Calculated properties

Within DFT-r2SCAN, the Li3PS2Se2 (100) surface (P-421m, No. 113) (15.4 Å slab) is found to have an ionization potential (IP) of 6.2 eV.